With r²SCAN, we obtain for Ti2ScN (R3m) (on the lattice of Ti2InN) an electronic DOS in a window of about ±0.2 eV centered on the Fermi energy of 0.741 states/eV per atom and a ⟨vF⟩ of 2.270 10⁵ m/s.

With EAM (force field), we obtain for FePt2Ni (#139) an atomic volume of 12.7 Å³ per atom.

Calculations on MgCdZn2Te4 (#119) with BEEF-vdW yield an electronic DOS in a window of about ±0.2 eV centered on the Fermi energy of 0.476 states/eV per atom.

With GGA-PBEsol, we obtain for Zr4PtIn2Ga (#123) an atomic volume of 19.6 Å³ per atom.

Calculations on Cr3Si-type trimolybdenum silicide (-4.5% uniaxial strain along [001], other dimensions held) with rSCAN (remark: doubtful) yield an electronic DOS in a window of about ±0.2 eV centered on the Fermi energy of 0.459 states/eV per atom.

With GGA-PBEsol, we obtain for AgGa4AlSe8 (P-42m) an elastic-constant Debye temperature TD of 226.2 K.

With r²SCAN, we obtain for V2MoO6 (#162) an electronic DOS in a window of about ±0.2 eV centered on the Fermi energy of 0.270 states/eV per atom and a spin polarization ratio near the Fermi energy of 100 %.

With MS1, we obtain for LaLu2Ni4Zn2 (#12) an electronic DOS in a window of about ±0.2 eV centered on the Fermi energy of 0.613 states/eV per atom.

Calculations on NiAs-type aluminium arsenide (#194) with GGA-PBEsol yield an electronic DOS in a window of about ±0.2 eV centered on the Fermi energy of 0.215 states/eV per atom, a ⟨vF⟩ of 6.396 10⁵ m/s, a modulus of rigidity (Hill average) of 37.80 GPa, a VRH Young's modulus of 99.56 GPa, a C11 of 142.9 GPa and a C12 of 60.90 GPa. When AlAs (F-43m) is measured, the shear modulus is 42.4 GPa and the Young's modulus is 116 GPa.

With LMBJ, we obtain for Pb3ZnSe4 (#215) a hole effective mass (harmonic mean over directions) of 0.626 m₀.

Calculations on ordered Cs0.2Na0.8Cl (#71) with HSE yield a density of 2.432 g/cm3, a mean nearest-neighbour (NN) spacing of 2.828 Å, a lattice parameter a of 4.097 Å, a lattice parameter b of 6.328 Å, a unit-cell parameter c of 21.18 Å and a mean distance d_avg of the 6 nearest atoms from the Cs site of 3.278 Å.

Calculations on MgMoN2 (#166) with r²SCAN yield a bulk modulus K of 245 GPa.